Calculated properties

free-standing (110) film of 7 cation layers cut from zinc blende (F-43m) GaN, indexed on a 4.5 × 4.5 × 4.5 Å cell, bare by r2SCAN+rVV10 (remark: not checked against measurements) → average bond length of 3-fold coordinated surface N 1.88 Å, mean QTAIM charge of surface N with 3 nearest-neighbour cations -1.52 e
free-standing (100) film of 2 cation layers cut from body-centred tetragonal (P42/mnm) AlN, indexed on a 5.3 × 5.3 × 3.1 Å cell, bare by r2SCAN+rVV10 (remark: not checked against measurements; the film left that phase as it relaxed, and what it became depends on the search) → average bond length of 3-fold coordinated surface N 1.78 Å, mean QTAIM charge of surface N with 3 nearest-neighbour cations -2.41 e